Simulation summary

Formula & System & Method & Remark & Result \\
\hline
substrate-free HfO$_{2}$ film 7 cation layers thick, cut parallel to the (100) plane of the monoclinic P21/c crystal & zero adsorbate coverage & r2SCAN+rVV10 & this method missed its lab check & percent change in the distance between cation planes 1 and 2 with respect to the bulk (counting from the side with the higher vacuum level) -2.3 %; percent change in the distance between cation planes 2 and 3 with respect to the bulk (counting from the side with the higher vacuum level) 0.2 %; percent change in the distance between cation planes 3 and 4 with respect to the bulk (counting from the side with the higher vacuum level) -0.2 %; percent change in the distance between cation planes 4 and 5 with respect to the bulk (counting from the side with the higher vacuum level) 0.0 %; percent change in the distance between cation planes 5 and 6 with respect to the bulk (counting from the side with the higher vacuum level) -1.5 %; percent change in the distance between cation planes 6 and 7 with respect to the bulk (counting from the side with the higher vacuum level) -1.7 % \\
a free-standing (100) film of 6 cation layers cut from monoclinic (P21/c) ZrO2 & with 2 NH3 taken up on each face per 28 Å² cell & r2SCAN+rVV10 & not checked against measurements & Δd_1,2/d$_{bulk}$ (cation layers counted from the surface, average of both surfaces) -1.4 %; Δd_2,3/d$_{bulk}$ (cation layers counted from the surface, average of both surfaces) 0.2 %; Δd_3,4/d$_{bulk}$ (cation layers counted from the surface, average of both surfaces) -0.3 % \\
freestanding (111)-oriented Hf$_{0.5}$Zr$_{0.5}$O$_{2}$ thin film 4 cation layers thick, cut from the ferroelectric orthorhombic Pca2_1 phase & polarized along c, alternating planes of hafnium and zirconium, F⁻ attached to the positive face and fluorine substituted for oxygen on the negative face, 1 of each per 45 Å² & r2SCAN+rVV10 & not checked against measurements & cation interlayer relaxation Δd_1,2 vs. bulk (counted from the P+ surface) 0.2 %; cation interlayer relaxation Δd_2,3 vs. bulk (counted from the P+ surface) 0.0 %; cation interlayer relaxation Δd_3,4 vs. bulk (counted from the P+ surface) -0.4 % \\